When YCu$_{2}$ [P6/mmm, no. 191] is calculated with PBE, the formation energy per atom is -0.26 eV/atom.
When NaSr$_{4}$Sb$_{3}$O$_{12}$ [P2$_{1}$/c, no. 14] is calculated with r2SCAN, the formation energy per atom is -2.37 eV/atom.
When HfBe$_{2}$ [I4$_{1}$/amd, no. 141] is calculated with r2SCAN, the formation energy per atom is -0.14 eV/atom.
When ZrICl [Pnma, no. 62] is calculated with HSEsol, the formation energy per atom is -1.46 eV/atom.